First-principles data

rev-vdW-DF2 predicts that MoF6 adsorbed on Mo(110)-(2×1)-O with 0.5 ML O in threefold hollows (0.89 intact molecules per nm²) (remark: not checked against measurements; partly dissociated, with a bond stretched by over 18%; at best metastable, as a reacted form is lower in r2SCAN+rVV10; a bond of the surface opens) has an E_slab+ads − E_slab − E_ads,free of -1.35 eV. rev-vdW-DF2 gives fluorine in-diffusion at Ru(0001) (1.7 F atoms/nm², from its most stable site on the surface to that 2.15 to 4.3 Å deep) (remark: not checked against measurements) an overall ΔE‡ (no ZPE correction) of 7.74 eV, a shift in activation energy due to zero-point vibrations of 0.05 eV and a ν0(300 °C) of 4.2e+11 s⁻¹. B2GP-PLYP-D3(BJ)//ωB97X-D3(BJ) gives the gas-phase dissociation Fe(CO)3(NMe3) → Fe(CO)2(NMe3) + CO (remark: not checked against measurements; spin-contaminated) a D_0 of 1.99 eV. HISS predicts that interstitial fluorine in amorphous indium gallium zinc oxide (In:Ga:Zn = 1:2:1) (site where it relaxes to a fluoride ion in charge state -1, F coordinated to two Ga atoms at 1.94 and 2.03 Å, EF at the CBM, relative to ½F2) (remark: a learned potential made the glass; not checked against measurements; one site in one model) has a defect formation energy, q = -1 of -4.26 eV. r²SCAN+rVV10 predicts that 1,3-dimethylimidazol-2-ylidene adsorbed on Si(100)-(2×1), with one OH and one H on each dimer, and every OH on the same side of the row (0.85 intact molecules per nm²) (remark: not checked against measurements; at best metastable, as a reacted form is lower in r2SCAN+rVV10) has an E_slab+ads − E_slab − E_ads,free of -1.00 eV. RPBE on rescaled r²SCAN geometries predicts that F(i) migration in Ti (P6_3/mmc) (remark: not checked against measurements) has a migration barrier for 3D diffusion without ZPE correction of 1.21 eV and a ZPE-corrected 3D migration barrier (ZPE from r2SCAN) of 1.20 eV. DFT (r2SCAN) gives substitutional Cl (Cl_Hf) in the off-centre configuration in HfAl (Cmcm) (remark: not checked against measurements) a formation energy relative to the most stable Cl site in the extreme Hf-rich limit, where a native defect has zero formation energy of 2.83 eV, a formation energy relative to the most stable Cl site in the extreme Al-rich limit, where a native defect has zero formation energy of 0.16 eV and a formation energy above that of the most favorable Cl site, for chemical potentials at the middle of their allowed range of 1.49 eV. PBE0-D3(BJ) predicts that the gas-phase reaction ZnMe(tBu) → ZnHMe + Me2C=CH2 (remark: not checked against measurements) has a reaction enthalpy change, ΔH_rxn (298 K) of 77.2 kJ mol⁻¹ and a molar reaction entropy Δ_rS_m at 298 K and 1 bar of 153 J/(mol K). CCSD(T)//ωB97X-D3(BJ) predicts that the gas-phase DI channel e⁻ + ZrH3Cl → 2e⁻ + ZrH3⁺ + Cl (remark: not checked against measurements) has a thermodynamic threshold energy at 0 K of 12.72 eV. r²SCAN+rVV10 predicts that RuCpEt(CO)2 adsorbed on amorphous Si2N2O with 1.7 NH2, 3.4 OH and 3.4 NH per nm² (0.85 intact molecules per nm²) (remark: one small patch, and a learned potential made the glass; the surface is metastable, as it has a lower form) has a substrate deformation energy E_def,sub of 0.08 eV, a deformation energy of the adsorbate of 0.02 eV, an adsorbate-surface interaction energy relative to the deformed fragments of -0.94 eV and a nonlocal correlation contribution to the adsorption energy (dispersion) of -0.49 eV. CCSD(T)//PBE0-D3(BJ) gives the gas-phase reaction cyclo[CH(CH2CH3)CH2CH2CH2CH2CH2] → cyclo[C(CHCH3)CH2CH2CH2CH2CH2] + H2 (remark: not checked against measurements) a molar enthalpy of reaction at 298 K of 116.4 kJ mol⁻¹. ωB97M-V//ωB97X-D3(BJ) gives the gas-phase dissociation Ru(CO)4(NH3) → Ru(CO)3(NH3) + CO (remark: not checked against measurements) a D_0 of 1.11 eV. ωB97M-V/SMD//B3LYP-D4 gives the aqueous GeH(GeH3)2–H + F⁻ reaction (Ge–H scission, cluster model of germanium) (1 further explicit water, etchant at 1 mol/L, direct path with no adduct) (remark: this method missed its lab check; with so few waters the separated reactants lie too high, so the etchant seems too reactive) an electronic energy of the pre-reaction complex with respect to the separated reactants of -12.9 kJ mol⁻¹, an electronic energy of the transition state relative to the separated reactants (Ge-F forms, Ge-H breaks and H transfer) of 115.4 kJ/mol and a product complex (PC) electronic energy relative to infinitely separated reactants of 10.5 kJ mol⁻¹. DFT (r2SCAN) gives As(i) migration in C (Fd-3m) (path: the lowest for long-range travel, charge +1) (remark: a change of spin could lower the barrier) an activation barrier for hopping of 8.33 eV. HSE06 on r²SCAN geometries gives an O atom (bonded to 1 In, 1 Ga and 1 Zn; 3.68 Å from the defect) at an O vacancy (charge +2; the missing O was bonded to 1 In, 1 Ga and 2 Zn; nearest metals Zn at 1.8 Å, Zn at 1.8 Å, Ga at 2.7 Å, In at 3.0 Å and Zn at 3.0 Å) in melt-quenched amorphous InGaZnO4 (quench rate 3 K/ps) (remark: such values missed their lab check; a learned potential made the glass; includes a lasting rearrangement of the glass) a ¹⁷O quadrupolar coupling constant C_Q of 2.30 MHz. transition-state theory on HSE06-D3(BJ)//r²SCAN+rVV10 predicts that the reaction [CH3S]* + MoCl5 → Cl* + [CH3S]MoCl4 at a full inhibitor layer of methanethiol (bound by MeSH + OH* → CH3S* + H2O; 4.5 per nm²) on amorphous Al2O3 with 7.2 OH per nm² (1.11 nm² cell, gas at 10 Pa) (remark: not checked against measurements; from a constrained structure, not a true saddle; one patch of a glass that a learned potential made; the products lie above the transition state; the slab has a lower form; with estimated vibrations) has an Arrhenius activation energy of the reaction from the adsorbed state at 400 °C of 0.33 eV, a log10 of the forward rate constant from the adsorbed state (s⁻¹) at 400 °C of 10.7 and a log10 γ (γ = reaction probability per collision) at 400 °C of 0.0. LAK on r²SCAN geometries predicts that a Ga atom (neighbours O at 1.87, 2.00, 2.05 and 2.06 Å; H at 1.52 Å; nearest metal Ga at 3.03 Å; 1.52 Å from the defect) at an O vacancy holding one H (charge -1; as H on metal; the missing O was bonded to 3 Ga; nearest metals Ga at 1.1 Å, Ga at 1.6 Å, Ga at 2.5 Å, Ga at 3.1 Å and Ga at 3.4 Å) in amorphous Ga2O3 (a-Ga2O3) (remark: such values missed their lab check; a learned potential made the glass; metals trap two of the electrons, and in HSE06 such forms are almost never as stable as charge +1) has a ⁷¹Ga quadrupole coupling C_Q (eQV_zz/h) of -39.7 MHz and an EFG asymmetry parameter η of 0.31. transition-state theory on HSE06-D3(BJ)//r²SCAN+rVV10 gives bis(cyclopentadienyl)ruthenium adsorbed on a full inhibitor layer of trimethoxy(propyl)silane (bound by Si(nPr)(OMe)3 + H* → SiC5H13O2* + CH4O; 2.8 per nm²), less one molecule per cell, on OH-terminated amorphous SiO2 (4.1 OH nm⁻²) (A = 1.45 nm², P = 10 Pa) (remark: not checked against measurements; one patch of a glass that a learned potential made; the slab has a lower form; with estimated vibrations) a log10 θeq of the intact molecule at 250 °C, neglecting reactions of -6.0. r²SCAN on r²SCAN+rVV10 geometries gives Nd on the Al site at the 180° domain boundary on the (10-10) plane in wurtzite AlN (zigzag inversion domain wall IDB*, defect charge 0, one defect in every 93 Å² of wall plane) (remark: not checked against measurements) a trapping energy of the defect at the domain wall, positive if attractive of 0.046 eV and a magnitude of the defect energy difference between the two domains of 0.000 eV. r²SCAN+rVV10 gives an initially bare In2O3(111) slab in the bixbyite structure with 5.1 O/nm² removed and 2 Cl added in place of each (surface unit cell of 1.78 nm²) (remark: a rebuilt layer, which a real surface needn't reach) a mean net atomic charge (Bader) before modification, surface In that gains 3 added Cl neighbors of 1.91 e, a mean atoms-in-molecules (AIM) Bader charge after the modification for surface In having 3 added Cl in its coordination shell of 1.88 e, an average backbond length to O before the modification for surface In bound to 3 of the added Cl (intact backbonds only) of 2.184 angstrom and an average length of the unbroken In–O back bonds after surface modification, for surface In atoms with 3 added Cl attached of 2.180 angstrom. r²SCAN+rVV10 predicts that the reaction Si-N + NH3 → Si-NH2 + H-N of one molecule with one Si-N bond in Si44N62H26 supercell representing amorphous SiN:H with 20 at% H (in the pristine host without the molecule, for one 1.75 Å bond chosen as representative, with 4 N around the target Si and 3 Si around the leaving N, at 116° and 125° to the bond) (remark: the glass is a bond-switching model) has a q_Bader(attacked Si) of 3.13 e and a q_Bader(leaving N) of -2.33 e. harmonic transition-state theory on RPBE//rev-vdW-DF2 predicts that the reaction SiBr3I* → SiBr2I* + Br* on Si-terminated ZrSi2(021) (axes c < a < b) (remark: the path may rise further; only an estimate, as no saddle converged) has a base-10 logarithm of the per-site reverse rate constant in s⁻¹ at 300 °C and unit coverages of 1.8 and a log10 of the reactive sticking probability at 300 °C of -7.3. DFT (LDA) gives Mg- and W-codoped o-ZrO2 (Pca2₁), Mg at 3.12% and W at 3.12% of the cation sublattice (unstressed, disorder represented by a single Zr30MgWO64 quasirandom cell) (remark: not checked against measurements) a bulk modulus (Voigt–Reuss–Hill average) of 216 GPa and a polycrystalline shear modulus in the Hill approximation of 106 GPa. DFT (r2SCAN) gives a complex of a substitutional carbon impurity at the oxygen site and hydrogen at an interstitial site in monoclinic HfO2 (P2_1/c) (defect charge +3, O site with CN = 3, host d(O–Hf) = 2.04–2.14 Å) (remark: such values missed their lab check) an initial-state O 1s BE shift vs. pristine bulk (one atom at 3.3 Å from the defect center, lower-valued of 2 distinct environments there) of 0.54 eV, an initial-state O 1s core-level binding energy shift relative to the pristine crystal for an atom 3.3 Å from the defect center (higher value of 2 inequivalent site types at that distance) of 0.72 eV, an O 1s binding energy shift relative to defect-free bulk in the initial-state approximation (single atom 4.2 Å from the defect centre) of 0.87 eV and an O 1s binding energy shift relative to defect-free bulk in the initial-state approximation (single atom 4.4 Å from the defect centre) of 0.89 eV. DFT (r2SCAN) gives slip by 1/2[1-10] on the (111) plane in CdTe (F-43m) (glide-set slip) a magnitude of the slip vector of 4.637 angstrom. r²SCAN+rVV10 gives single Cr adatom on a free-standing pristine 1H-WSe2 monolayer (remark: this method missed its lab check) a −ΔE_ads at the most stable site, relative to the free atom of 0.89 eV, a transition-state energy for penetration relative to the free atom of 1.59 eV, a lowest-energy-site energy with respect to bulk chromium of 2.86 eV and a transition-state energy of through-layer migration, bulk chromium as reference of 5.34 eV. DFT (r2SCAN) gives Cu_Ni substitutional defect in amorphous Ni55W45 (site-averaged) (remark: a learned potential made the glass) a q_Bader(Cu) of -0.27 e, a volume enclosed by the zero-flux surfaces around Cu of 11.3 Å³, a magnetic moment of the copper atom, m(Cu) of 0.0 μB and a distance from Cu to its nearest neighbor of 2.35 angstrom. rev-vdW-DF2 gives the IrSi(011) slab with one Zn atom substituted at the Ir site 0.8 Å below its Si-terminated surface (crystal axes b, a, c in order of increasing length) (remark: this method missed its lab check on pure metals) an E_sub (Zn replacing Ir, solid Zn and Ir as references) of 0.48 eV. r²SCAN+rVV10 gives one Nb atom on an ideal, vacancy-free GaSe ML membrane (freestanding) (activated state for permeation through the membrane) (remark: the top is a crossing of two electronic states; the highest hop lies on one face, not in the crossing) an energy required to deform the sheet of 0.28 eV. DFT (r2SCAN) predicts that a Ga atom (bonded to 4 O; 2.78 Å from the defect) at an O vacancy (charge 0; the missing O was bonded to 1 In and 1 Ga; nearest metals Ga at 1.6 Å, In at 1.7 Å, Ga at 2.8 Å, Zn at 3.0 Å and Ga at 3.7 Å) in a-In–Ga–Zn–O with cation ratio In:Ga:Zn = 1:4:1 (remark: such values missed their lab check; a learned potential made the glass) has a ⁷¹Ga quadrupole coupling C_Q (eQV_zz/h) of -15.3 MHz and an EFG asymmetry parameter η of 0.82. one-shot HSE06 on r²SCAN+rVV10 orbitals and geometries gives an unsupported 6-cation-layer (001) slab cleaved from ferroelectric o-HfO2 (Pca21) (polar axis c, 1×2 cell, with 2 × (OH⁻ added on the positive face and H⁺ added on the negative face), doped with 1 Nb for Hf and 1 N for O per 52 Å² cell, dopants in the outermost cation layer at the polarization's negative face) (remark: not checked against measurements) a solution energy (taking up monoclinic NbON and giving off monoclinic HfO2) of -0.627 eV per Nb. HSE06 ΔSCF on r²SCAN geometries gives a Zn atom (neighbours O at 1.87, 1.94, 1.96 and 2.37 Å; nearest metal Zn at 2.79 Å; 2.82 Å from the defect) at interstitial H (charge +1; as a hydroxyl; nearest metals Zn at 2.4 Å, Zn at 2.4 Å, In at 2.6 Å, Zn at 2.8 Å and Zn at 2.9 Å) in a-In–Ga–Zn–O with cation ratio In:Ga:Zn = 3:1:1 (remark: not checked against measurements; a learned potential made the glass; without the cell's charged background, about 0.2 eV higher per unit of positive charge) a Zn 2p core-level shift (CLS) from the mean Zn binding energy in the pristine film of 0.38 eV.